DFT results

## Cs$_2$PuI$_2$Cl$_4$ (space group C2/m)
r2SCAN+rVV10 results
m$_e$* (DOS): 8.5 mₑ
effective density of states at the conduction band edge at 300 K: 6.2e+20 per cm³
energy difference from the first conduction band to the next with the same spin: 0.22 eV
hole eff. mass: 3.0 mₑ
effective hole mass for density of states calculations: 3.4 mₑ
valence-band effective DOS at 300 K: 1.6e+20 per cm³

## Na$_3$NiH$_5$ (space group Cmcm)
DFT (r2SCAN) results
b-axis hole mass m$_h$,b: 1.8 mₑ
c-axis hole effective mass: 2.6 mₑ
hole eff. mass (a direction): 2.9 mₑ